Simulation summary

NaBiCl4 (sodium bismuth chloride), sheet, +2% in-plane biaxial strain by PBEsol+D3 => EA 4.75 eV
HfSnS4 (hafnium tin sulfide), sheet by DFT (LDA) => EA 6.52 eV
SnO (tin oxide), sheet, -0.5% in-plane biaxial strain by DFT-HSE06 => EA 2.71 eV
WMoO6 (tungsten molybdenum oxide), sheet by DFT-HSE06 (remark: doubtful) => EA 6.95 eV
ScTeCl, sheet, in-plane uniaxial ε = +2.4%, ⊥ shortest lattice translation by DFT-HSE06 => EA 4.49 eV
Hf3Se5Te, sheet, +0.8% uniaxial strain along the shortest lattice vector by HSE06@PBE => EA 4.51 eV
NiMgClBr3, sheet by WC => EA 5.28 eV
MoS2 (molybdenum sulfide), sheet, +1% in-plane biaxial strain by LAK => EA 4.36 eV
HfS2 (hafnium sulfide), sheet, +2% uniaxial strain along the shortest lattice vector by DFT (LDA) => EA 5.53 eV
GeAsSe, sheet by revPBE => EA 3.62 eV
GeBi2Te4, sheet by WC => EA 4.14 eV
GaN, sheet by PBE+D3 => EA 3.43 eV
In6Te3SeS2, sheet by HSE06@PBE (remark: doubtful) => EA 3.94 eV
Bi2Se3, sheet, +3% biaxial strain in its plane by DFT-PBE => EA 5.49 eV
SnSSe, sheet, -2.4% uniaxial strain along a shortest lattice vector by DFT-PBEsol (remark: doubtful) => EA 5.41 eV
ZrSSe, sheet, at the lattice parameters of SnSSe by DFT-PBEsol => EA 5.22 eV
MoO2 (molybdenum oxide), sheet by revPBE => EA 5.74 eV
Sb2SeTe2, sheet, -0.75% uniaxial strain along the shortest lattice vector by DFT-r2SCAN (remark: doubtful) => EA 4.13 eV
WMo2S6, sheet, +2.4% biaxial strain in its plane by TPSS => EA 4.68 eV
CdTiCl6 (cadmium titanium chloride), sheet, +1.6% in-plane biaxial strain by DFT-PBEsol => EA 5.78 eV
In2SeS, sheet, +1.2% biaxial strain in its plane by DFT-PBEsol (remark: doubtful) => EA 4.67 eV
InGaSe2 (indium gallium selenide), sheet, +1.6% in-plane uniaxial strain perpendicular to the shortest lattice vector, other dimensions fixed by HSE06+D3(BJ) (remark: doubtful) => EA 4.24 eV
ZnSnSSe, sheet by SCAN (remark: doubtful) => EA 4.59 eV
Ga6TeSe2S3, sheet by optB88-vdW (remark: doubtful) => EA 4.10 eV
Hf2TiS6 (hafnium titanium sulfide), sheet by DFT-HSE06 => EA 5.25 eV
SnS2 (tin sulfide), sheet, +0.8% uniaxial strain along the shortest lattice vector by WC => EA 5.28 eV
CaCdCl4 (calcium cadmium chloride), sheet by DFT-PBEsol => EA 3.87 eV
WMoS4 (tungsten molybdenum sulfide), sheet by HSE06@PBE => EA 3.74 eV
PtTe2 (platinum telluride), sheet by WC => EA 4.08 eV
MoSeTe, sheet by DFT-PBEsol (remark: doubtful) => EA 3.45 eV
As4P3I3, sheet by DFT-r2SCAN (remark: doubtful) => EA 5.20 eV
GeSe, sheet, +2% biaxial strain in its plane by DFT-PBE => EA 3.54 eV